Simulation summary

Hf5TiC6 (C2/m), (131) surface
functional: RPBE
remark: on (131), N next to Hf, H to C and Hf
activation barrier E$_{a}$ for dissociating gaseous NH$_{3}$ on the surface, calculated with the RPBE functional: 0.35 eV
RPBE activation energy for NH$_{3}$* dissociation: 0.93 eV
E$_{TS}$ for NH$_{3}$ dissociation in RPBE: 0.35 eV

(001)-oriented In$_{13}$Sr$_{19}$ surface (P4/m)
functional: RPBE
remark: on the In side of (001), N next to Sr, H to In and Sr
activation barrier E$_{a}$ for dissociating gaseous NH$_{3}$ on the surface, calculated with the RPBE functional: 0.37 eV
RPBE activation energy for NH$_{3}$* dissociation: 0.89 eV
E$_{TS}$ for NH$_{3}$ dissociation in RPBE: 0.37 eV
E$_{ads}$(dissociated NH$_{3}$, adjacent fragments, RPBE): -0.70 eV

(001)-oriented Th$_{4}$Ge$_{3}$Bi surface (Pmmm)
functional: RPBE
remark: on the ThGe side of (001), N next to Th, H to Ge and Th
activation barrier E$_{a}$ for dissociating gaseous NH$_{3}$ on the surface, calculated with the RPBE functional: 0.22 eV
RPBE activation energy for NH$_{3}$* dissociation: 0.98 eV
E$_{TS}$ for NH$_{3}$ dissociation in RPBE: 0.22 eV
E$_{ads}$(dissociated NH$_{3}$, adjacent fragments, RPBE): -0.47 eV

(100)-oriented Al$_{7}$Ga$_{8}$Ge$_{2}$SiAs$_{14}$ surface (Fmm2)
functional: RPBE
remark: on the Ga2Al2GeAs3 side of (100), with the saddle 0.06 eV below the gas
activation barrier E$_{a}$ for dissociating gaseous NH$_{3}$ on the surface, calculated with the RPBE functional: 0.00 eV